- Ga2O3 with an amorphous structure, O atom (bonded to 3 Ga; 3.13 Å from the defect) at an O vacancy holding one H (charge -1; as H on metal; the missing O was bonded to 3 Ga; nearest metals Ga at 1.4 Å, Ga at 1.5 Å, Ga at 2.6 Å, Ga at 2.8 Å and Ga at 3.4 Å): LAK on r2SCAN geometries (remark: such values missed their lab check; a learned potential made the glass; the structure isn't a minimum in HSE06; metals trap two of the electrons) C_Q(¹⁷O) 4.57 MHz
- solid Al2(C17H32N3)2(OMe)2(Me)2 (C17H32N3 has SMILES CCN(CC)C(=NC1CCCCC1)[N-]C1CCCCC1), molecular crystal in the C2/c structure, primitive cell of 2 formula units: r2SCAN-D4//rev-vdW-DF2 (remark: the same calculation in rev-vdW-DF2 missed its lab check on differences between like compounds; melting and decomposition are ignored; this method overstates metal-organics' vapor pressures, on average over tenfold) decadic logarithm of the saturation pressure p_sat in Pa at 25 °C -8.7, decadic logarithm of the saturation pressure p_sat in Pa at 200 °C 2.0, decadic logarithm of the saturation pressure p_sat in Pa at 250 °C 3.8, decadic logarithm of the saturation pressure p_sat in Pa at 300 °C 5.2, temperature for a sublimation pressure of 1 Torr 475 K
- the reaction Si3H8* + Cl* → SiH3SiH2SiH2* + HCl* on Co/Si-terminated CoSi(100) precovered with 8.5 Cl per nm², 1.17 nm² cell: RPBE//rev-vdW-DF2 (remark: the surface itself rearranges; the layer rearranges into a higher form than its reference, and a lower one may exist; the barrier may be too high, as the path starts above the reactants' lowest state) activation energy of the reverse reaction from the separately adsorbed products 2.32 eV
- dissociation of adsorbed MoOI3 into MoI3* and O* on Si-terminated Mo5Si3(110): harmonic transition-state theory on r2SCAN+rVV10//rev-vdW-DF2 (remark: the same calculation in rev-vdW-DF2 missed its lab check on barriers) log10 k_fwd (s⁻¹) at 200 °C 10.9, log10 k_fwd (s⁻¹) at 300 °C 11.3, log10 k_fwd (s⁻¹) at 400 °C 11.5, log10 of the reverse reaction rate per site in s⁻¹ at unit coverages and 300 °C -1.2
- La on Al's site in a stack of amorphous Al2O3 between TiN(001) electrodes with 5.2 more O per nm², 6.3 Å from the electrode's outer plane at interface 1, in the amorphous Al2O3, at a site bonded to 6 O, 8.6×10¹³ per cm²: LAK (remark: one site in one model; includes a wider rearrangement of the stack; not checked against measurements) formation energy at the electrode's Fermi level (against double hcp La and fcc Al) 2.00 eV
- SiH3Cl adsorbed on CsCl-type RuSi(110), Ru/Si termination, O precoverage 13.4 nm⁻², supercell area of 0.97 nm²: rev-vdW-DF2 (remark: this method missed its lab check on clean surfaces; the surface itself rearranges; the layer rearranges into a lower form than its reference; it may split as it lands; an adsorbed state may be short-lived; the layer has a lower arrangement that the search missed; may include a further rebuilding of the surface; it binds differently on the clean surface) adsorption energy relative to that on the clean surface (positive = destabilized) 1.34 eV
- gaseous AuO, name: gold monoxide: PBE0-D3(BJ)//ωB97X-D3(BJ) adiabatic EA 2.12 eV
- a-InGaZnO4 (cooling rate 3 K/ps), Ga atom (bonded to 4 O; 3.21 Å from the defect) at an O vacancy holding one H (charge +1; as H on metal; the missing O was bonded to 2 In and 2 Zn; nearest metals Zn at 1.9 Å, In at 2.0 Å, Zn at 2.3 Å, In at 2.4 Å and Ga at 3.4 Å): r2SCAN meta-GGA (remark: not checked against measurements; a learned potential made the glass; without the cell's charged background, about 0.2 eV higher per unit of positive charge; with the core hole its sign may differ) ΔEB(Ga 1s, initial state) with respect to the pristine-film Ga average -0.07 eV, initial-state Ga 1s core-level binding energy shift relative to the same atom in the defect-free structure 0.02 eV
- (111) face of bare aluminum, ordered monolayer of C6H6O (R-OH → RO* + ½ H2, R = phenyl), grafting density 3.63 molecules/nm², 1 per simulation cell: optB88-vdW on rev-vdW-DF2 geometries (remark: not checked against measurements; a thicker slab binds a little more weakly) ΔE_rxn per molecule (vs uncoated surface + gas, negative if favourable) -1.59 eV
- single Si atom adsorbed on the (110) surface (Mo/Si termination) of C11b-structured MoSi2, unreconstructed surface: r2SCAN meta-GGA (remark: not checked against measurements; this ideal face wouldn't be stable in equilibrium) Vineyard pre-exponential factor of the jump rate along [-110] 16 THz, magnitude of the imaginary frequency at the saddle point, along [-110] 4.5 THz
- amorphous Ga-Zn-O with Ga:Zn = 5:1, Ga atom (neighbours O at 1.85, 1.86 and 1.89 Å; H at 2.10 Å; nearest metal Ga at 2.70 Å; 1.72 Å from the defect) with the most spin in its sphere at an O vacancy holding one H (charge 0; as H on metal; the missing O was bonded to 3 Ga; nearest metals Ga at 1.6 Å, Ga at 1.7 Å, Ga at 2.3 Å, Ga at 3.3 Å and Ga at 3.4 Å): LAK on r2SCAN geometries (remark: not checked against measurements; a learned potential made the glass; the isotropic part lacks core polarization; this form is never the stable one in HSE06) ⁶⁹Ga isotropic hyperfine coupling constant 2659 MHz, smallest-magnitude principal value of the ⁶⁹Ga hyperfine tensor 2590 MHz, ⁶⁹Ga HFC tensor principal value of intermediate magnitude 2592 MHz, principal value of A(⁶⁹Ga) with the largest magnitude 2795 MHz
- orthorhombic MgZnO2 in No. 26, magnesium-site carbon (CMg), chemically ordered alloy: r2SCAN meta-GGA distance between C and its nearest neighbor O in the 0 charge state 1.30 angstrom, C displacement from the ideal lattice site, charge state 0 1.47 angstrom
- Fe5/Ta(110), lowest total energy among the structures sampled, no cluster-surface reaction: r2SCAN+rVV10 (remark: this method missed its lab check) cluster binding energy per atom vs. separated adatoms on the surface (positive = bound) 0.20 eV, adatom detachment energy (one atom, final state an isolated adatom) 0.29 eV, per-atom energy with the bulk metal as zero 0.32 eV, cohesive energy per atom of the adsorbed cluster, including its bonding to the surface, vs. free atoms (positive = bound) 4.56 eV, energy cost of dividing into two surface-bound clusters with 3 and 2 atoms 0.35 eV
- bare Cu(111), C atom (bonded to 3 H and N; one of 4 alike) of intact adsorbed Hf(NEtMe)4, coverage 0.67 per nm²: r2SCAN on r2SCAN+rVV10 geometries atoms-in-molecules (AIM) charge on C in the ground state 0.29 e, QTAIM charge of C in the presence of the core hole, including the hole's charge -0.80 e, Bader electron gain ΔN of the adsorbate in response to core ionization (overestimates the transferred charge) 0.45, range (max − min) of C 1s shifts over like atoms in the initial-state approximation 0.23 eV
- the reaction CH3CH2I* → CH2CH2I* + H* on Rh(111) precovered with 1.9 acac per nm², 1.57 nm² cell, acac: acetylacetonate: harmonic transition-state theory on optB88-vdW//rev-vdW-DF2 (remark: the same calculation in rev-vdW-DF2 missed its lab check on clean surfaces' barriers; any barrier to entering the layer is left out) log10 of the reactive uptake coefficient at 300 °C, excluding site blocking by the layer -2.2
- initially clean W(100) after adsorption of 2.5 F atoms per nm², 0.80 nm² supercell: r2SCAN+rVV10 (remark: r2SCAN+rVV10's magnetism here may be an artefact) number of back bonds broken in the simulation cell 0
- the reaction AlCl3* → AlCl2* + Cl* on Al-terminated θ-CuAl2(001) precovered with 1.1 iPr-amd per nm², 1.83 nm² cell, iPr-amd: N,N'-diisopropylacetamidinate: rev-vdW-DF2 (remark: this method missed its lab check on clean surfaces' barriers; the clean surface's cell may differ in width) coverage-induced shift of the transition-state energy from its clean-surface value, both relative to the gas phase -0.20 eV
- single S dopant replacing a host atom 5.2 Å under the Mo(111) surface: RPBE on rescaled rev-vdW-DF2 geometries (remark: the same calculation in rev-vdW-DF2 missed its lab check on pure metals) reaction energy for substituting S for Mo, consuming H2S(g) and releasing H2(g) and Mo(s) 1.97 eV
- rutile germanium dioxide in No. 136, germanium-site technetium (TcGe), charge -1, spin 1, about D2h symmetry, nucleus: Tc with 6 O at 2.00 to 2.01 Å, part of the defect and with the most spin: HSE06 hybrid DFT (remark: transition-metal guests' couplings missed their lab check; the orbital term is left out, and may be large) isotropic ⁹⁹Tc hyperfine coupling a -386 MHz, ⁹⁹Tc dipolar hyperfine constant b (A∥ = a + 2b) 71.0 MHz
- alpha-gallium nitride, gallium-site manganese (MnGa), q = +2, S = 2/2, without phonon–carrier scattering, orientational average: HSE06 (partly with r2SCAN force constants) + T-matrix and Boltzmann transport (remark: the same calculation in r2SCAN missed its lab check on dopants that give free carriers; the defect's scattering is probably a little low; leaves out scattering by the defect's spin or reorientation; the change in the bonds probably reaches beyond the atoms calculated; from a small supercell, whose images affect the defect strongly) lattice thermal conductivity κL (300 K, 1e17 defects/cm³) 238 W m-1 K-1, κL at 300 K with 1 × 10¹⁸ defects/cm³ 236 W m-1 K-1, κL at 300 K with 1 × 10¹⁹ defects/cm³ 220 W m-1 K-1, κL at 300 K with 1 × 10²⁰ defects/cm³ 158 W m-1 K-1, lattice part of the thermal conductivity at 300 K with 1 × 10²¹ defects per cm³ 83.1 W m-1 K-1
- first intermediate in the aqueous oxidation of the In-P bond of In(OH)2(H2O)-PH2 (a cluster model of InP) by H2O2, 4 further explicit waters, etchant at 1 mol/L, multistep oxidation; at this point: with the bond whole and no new group other than water on the metal after the oxidant has split: B3LYP-D4/C-PCM In–P distance to the leaving group 2.561 angstrom
- Ir_Rh in RhSi(011) (structure type MnP, Si termination, depth 0.5 Å), indices refer to a cell with b < a < c: r2SCAN+rVV10 on rescaled rev-vdW-DF2 geometries (remark: the same calculation in rev-vdW-DF2 missed its lab check on pure metals) E_sub (Ir replacing Rh, solid Ir and Rh as references) 0.24 eV, segregation energy relative to the equivalent site 3.3 Å below the surface (negative if this site is favored) 0.04 eV
- m-HfO2(-111) fluorinated to 18.3 F per nm², ligand transfer F* + In(CH3)3 → CH3* + InF(CH3)2, which hands CH3 to a top Hf atom (originally bonded to 5 F and 3 O), 1.31 nm² supercell: rev-vdW-DF2//r2SCAN+rVV10 (remark: r2SCAN+rVV10 missed its lab check on barriers; a barrierless path may exist; a lower path may exist; a more strongly bound state lies off this path; the starting site has a lower form; the surface is metastable, as it has a lower form) overall activation barrier including product desorption (maximum energy increase from any state to a subsequent one) 1.91 eV
- zinc-blende gallium arsenide in No. 216, gallium-site iridium (IrGa), charge +1, spin 1/2, about C3v symmetry, nucleus: As with 1 Ir at 2.40 Å and 3 Ga at 2.48 Å, 2.4 Å from the atom with the most spin: PBEsol on HSE06 geometries (remark: sensitive to the k-mesh) Voronoi atomic spin population ρ 0.135 electrons